{"formula": "Ba11P10", "sg": "Immm", "xc": "r2SCAN+rVV10", "heat of formation [eV/atom]": -1.25}